| Crystal | Space group | System | Functional | Remark | Result |
|---|---|---|---|---|---|
| gas-phase dissociative electron attachment e⁻ + SiHMe(OEt)2 → SiMe(OEt)2⁻ + H | - | - | r²SCAN-D4//ωB97X-D3(BJ) | not checked against measurements | E_th (thermochemical, 0 K) 2.86 eV |
| dissociation of adsorbed NO into adsorbed N and O on the Al-terminated γ-TiAl(110) surface | - | - | harmonic transition-state theory on RPBE//rev-vdW-DF2 | no saddle was found on the path | log10 of the forward rate coefficient in s⁻¹ at 200 °C 13.0; log10 of the forward rate coefficient in s⁻¹ at 300 °C 13.1; log10 of the forward rate coefficient in s⁻¹ at 400 °C 13.1; log10 of the reverse rate constant in s⁻¹ at 300 °C, per site at unit coverages -17.3 |
| amorphous InGaZnO_x (In/Ga/Zn molar ratio 4/2/3) | - | O atom (bonded to 3 In and 1 Ga; 2.64 Å from the defect) at an O vacancy (charge 0; the missing O was bonded to 3 In and 1 Zn; nearest metals Zn at 1.8 Å, In at 2.1 Å, In at 2.6 Å, In at 2.7 Å and Ga at 3.1 Å) | LAK on r²SCAN geometries | such values missed their lab check; a learned potential made the glass | oxygen-17 quadrupolar coupling C_Q 1.53 MHz |
| AlN(10-10), with one NH2 on each top Al and one H on each top N, after replacing 1.1 NH2 per nm² by F | - | reaction NH2(surface) + HF(g) → F(surface) + NH3(g), 0.93 nm² cell | rev-vdW-DF2//r²SCAN+rVV10 | not checked against measurements | mean ΔE_rxn from zero up to this coverage -1.37 eV |
| 2-atom Mo cluster on hydroxylated monoclinic HfO2(-111), with 2.3 terminal OH and 2.3 bridging OH per nm² | - | lowest flat-lying form | r²SCAN+rVV10 | - | shortest Mo-Mo bond length in the cluster 2.01 Å; shortest adsorbate–O(surface) distance 2.12 Å; total Bader charge of the cluster 0.34 e; cluster net spin magnetic moment from Hirshfeld analysis 0.0 μ_B; E_adh, frozen free-cluster reference (positive = bound) 2.45 eV |
| single Mo adatom on bare Si0.5Ge0.5(100), with buckled dimers (p(2×2)) | - | unreacted with the surface | HSE06+D3(BJ)//r²SCAN+rVV10 | the same calculation in r2SCAN+rVV10 missed its lab check; may include a change of the surface itself; rests on an intact structure that is metastable against reacting with the surface; the program warned about an electronic state | −E_ads, relative to the free atom (positive for stable adsorption) 3.58 eV |
| an O vacancy near the interface of amorphous Al2O3 on amorphous In3GaZn2O8 | - | 1.1 Å into the amorphous In3GaZn2O8 from interface 1, at a site bonded to 1 Ga + 1 In + 1 Zn | HSE06 | one site in one model | spin-only total magnetic moment of the supercell, charge state 0 0.00 μ_B; shortest Ga-In internuclear distance across the vacancy with the defect in charge state 0 2.71 Å |
| amorphous InGaZnO_x (In/Ga/Zn molar ratio 3/1/2) | - | Ga atom (bonded to 4 O at 1.82 to 1.93 Å), defect-free, quenched sample 2 | LAK on r²SCAN geometries | such values missed their lab check; a learned potential made the glass | gallium-71 quadrupolar coupling C_Q 21.5 MHz |
| wurtzite Al0.75Sc0.25N with Hf on 8.33% of the cation sites and C on 8.33% of the anion sites | - | stress-free, one quasi-random Al32Sc12Hf4C4N44 cell, single domain | HSE06 | not checked against measurements | e33 2.60 C/m²; e31 -0.74 C/m²; e15 -0.21 C/m²; clamped-film piezoelectric coefficient e31,f -2.24 C/m² |
| fluorinated β-Ga2O3(010), with 11.6 F per nm² | - | reaction Ga* + 3 F* + 2 CH3COOH(g) → Ga vacancy + GaF(CH3COO)2(g) + 2 HF(g) at a top Ga atom (originally bonded to 3 F and 2 O), 1.37 nm² cell | rev-vdW-DF2//r²SCAN+rVV10 | r2SCAN+rVV10 missed its lab check on which materials etch; the surface is metastable, as it has a lower form | energy of the overall reaction per atom removed 3.37 eV |
| quartz (silicon(IV) oxide) | P3221 | nitrogen-for-oxygen substitution neighboring a zirconium-for-silicon substitution, charge +2, C1 symmetry | HSE06 at r²SCAN's lattice | - | bond length r(N–O) in the defect centre 1.311 Å |
| neutral Al atom interacting with a neutral Cd atom in vacuum | - | lowest electronic state found, head-on collision, by centre-of-mass energy | scalar-relativistic MP2 | not checked against measurements | distance of closest approach r_0 at E = 1 eV 2.109 Å; distance of closest approach r_0 at E = 3 eV 1.886 Å; distance of closest approach r_0 at E = 10 eV 1.586 Å; distance of closest approach r_0 at E = 30 eV 1.292 Å; distance of closest approach r_0 at E = 100 eV 1.011 Å; distance of closest approach r_0 at E = 300 eV 0.775 Å |
| the reaction TiH(NH2)F* → TiHF* + NH2* on N/Ti-terminated TiN(100) | - | - | harmonic transition-state theory on optB88-vdW//rev-vdW-DF2 | the same calculation in rev-vdW-DF2 missed its lab check on barriers | log10 of the forward rate coefficient in s⁻¹ at 200 °C -3.7; log10 of the forward rate coefficient in s⁻¹ at 300 °C -0.9; log10 of the forward rate coefficient in s⁻¹ at 400 °C 1.1; log10 of the reverse rate constant in s⁻¹ at 300 °C, per site at unit coverages 10.4 |
| Al adatom on freestanding monolayer 1T-HfS2 | - | - | r²SCAN+rVV10 + SOC | such values missed their lab check | charge-state transition level (+2/+1) referenced to the VBM 0.54 eV; charge-state transition level (+2/+1) under the CBM 1.02 eV; defect level ε(+2/+1) with respect to the vacuum level -6.10 eV |
| zinc blende AlN co-doped with 12.5% Ca and 12.5% Ti on the cation sites | - | stress-free, one quasi-random Al36Ca6Ti6N48 cell | HSE06 on r²SCAN+rVV10 geometries | this method missed its lab check | calculated energy gap (counting any defect levels) 2.68 eV |
| non-crystalline As2Se3 | - | reaction As-As + H2O → As-OH + H-As of one molecule with one As-As bond, at one 2.48 Å bond picked as typical, with the attacked As bonded to 2 Se and 1 As, and the leaving As to 2 Se and 1 As at angles of 87° and 88° to the bond, in the product | r²SCAN+rVV10 | a learned potential made the glass | interatomic distance between the attacked and leaving arsenic atoms 3.70 Å; distance of the molecule's oxygen atom from the attacked arsenic atom 1.82 Å; r(O_mol···H_transferred) 4.53 Å; distance between the leaving-group arsenic and the transferring hydrogen 1.54 Å |
| the gas-phase ion-pair formation e⁻ + CHFBr2 → CHFBr⁺ + Br⁻ + e⁻ | - | - | PBE0-D3(BJ)//ωB97X-D3(BJ) | not checked against measurements | E_th (thermochemical, 0 K) 7.83 eV |
| hafnium-doped wurtzite AlN (18.8% of the cation sites) with 6.25% compensating cation vacancies | - | stress-free, one quasi-random Al36Hf9N48 cell | HSE06 | - | static dielectric constant in the c-plane, strain-clamped 8.86; static k value along c at fixed strain 15.37 |
| amorphous In-Ga-Zn oxide (In:Ga:Zn = 1:1:2) | - | O atom (bonded to 1 Ga and 2 Zn; 2.68 Å from the defect) at an O vacancy holding one H (charge -1; as H on metal; the missing O was bonded to 1 In, 1 Ga and 2 Zn; nearest metals Zn at 2.0 Å, Ga at 2.0 Å, In at 2.1 Å, Zn at 2.3 Å and Zn at 3.4 Å) | r²SCAN | such values missed their lab check; a learned potential made the glass; it may ionize in a larger cell; metals trap two of the electrons, and in HSE06 such forms are almost never as stable as charge +1 | oxygen-17 quadrupolar coupling C_Q 3.83 MHz; η (EFG) 0.15 |
| amorphous InGaZnO4 (a-InGaZnO4) | - | In atom (bonded to 5 O; 3.03 Å from the defect) at an O vacancy holding one H (charge -1; as H on metal; the missing O was bonded to 2 In and 1 Ga; nearest metals Ga at 2.1 Å, Ga at 2.3 Å, In at 2.6 Å, In at 2.8 Å and In at 3.5 Å) | r²SCAN | not checked against measurements; a learned potential made the glass; it may ionize in a larger cell; metals trap two of the electrons, and in HSE06 such forms are almost never as stable as charge +1; without the cell's charged background, about 0.2 eV higher per unit of positive charge; with the core hole its sign may differ | initial-state In 1s core-level binding energy shift relative to the In average in the defect-free film -0.04 eV; In 1s binding energy shift in the initial-state approximation, relative to the same atom without the defect 0.20 eV |
| reaction Ta((CH3)3CN)(NH3)* → Ta((CH3)3CN)* + NH3* on N-terminated ε-TaN(10-11) | - | - | r²SCAN+rVV10//rev-vdW-DF2 | the same calculation in rev-vdW-DF2 missed its lab check; the barrier may be too low, as DFT didn't follow the whole path | energy barrier for the surface reaction from the adsorbed initial state 0.84 eV |
| gaseous InH2(NEtMe) | - | name: (ethylmethylamido)dihydridoindium | PBE0-D3(BJ)//ωB97X-D3(BJ) | not checked against measurements | vertical ionisation energy (VIE) 7.67 eV; adiabatic ionization potential 7.15 eV; adiabatic EA 0.49 eV; VDE of the anion 1.19 eV |
| [Ru(H2O)6]2+ (solvent: water) | - | octahedral, singlet | B3LYP-D4/C-PCM with no outer waters | - | highest harmonic vibrational frequency 3801 cm⁻¹ |
| LiNbO3 (lithium metaniobate) | R3c | LiNbO3-type structure, in shear on (01-12) along [01-1-1], other stresses relaxed | GGA-PBEsol | - | true shear stress τ at γ = 1.4% 1.03 GPa; true shear stress τ at γ = 3.5% 2.55 GPa; true shear stress τ at γ = 7% 4.97 GPa; true shear stress τ at γ = 10.5% 7.25 GPa; true shear stress τ at γ = 12.2% 8.23 GPa; true shear stress τ at γ = 14% 9.08 GPa |